Formula & System & Functional & Remark & Result \\
\hline
Si–O bond cleavage in Si(OH)$_3$-OB(OH)$_2$ (a borosilicate glass cluster model) by H$_3$PO$_4$ in aqueous solution & associative pathway, 3 additional explicit waters, etchant concentration 1 mol/L & LC-ωPBE-D3(BJ)/SMD//B3LYP-D4 & this method missed its lab check & free energy of the pre-reaction complex with respect to the isolated reactants at 25 °C 7.5 kJ mol⁻¹; Gibbs free energy change at 25 °C from the separated reactants to transition state 1 (Si-O bond-forming step) 46.4 kJ mol⁻¹; ΔG$_{IM}$ relative to the sum of the isolated reactants (adduct intermediate, T = 25 °C) 38.5 kJ mol⁻¹; ΔG$_{TS2}$ (Si-O breaking + H transfer, T = 25 °C, relative to the free reactants) 59.6 kJ mol⁻¹; G(product complex) − G(separated reactants) at 25 °C 19.1 kJ mol⁻¹ \\
breaking of the Si–N bond by two molecules of aqueous HF in a Si(NH$_2$)$_3$-NH$_2$ cluster representing silicon nitride & reactants plus 3 explicit H2O, preformed etchant complex conc. 1 M, associative mechanism & ωB97M-V/C-PCM//B3LYP-D4 & this method missed its lab check & free energy of the pre-reaction complex with respect to the isolated reactants at 25 °C -4.5 kJ mol⁻¹; Gibbs free energy change at 25 °C from the separated reactants to transition state 1 (Si-F bond-forming step) 3.1 kJ mol⁻¹; ΔG(INT1, adduct) at 25 °C relative to separated reactants -47.2 kJ mol⁻¹; free energy at 25 °C of the second activated complex (2 hydrogen transfers) relative to the sum of the individual reactant free energies -41.0 kJ mol⁻¹; Gibbs free energy change from the separated reactants to the second intermediate, an adduct, at 25 °C -73.1 kJ mol⁻¹; ΔG(separated reactants → Si-N cleavage TS3) at 25 °C -40.9 kJ mol⁻¹ \\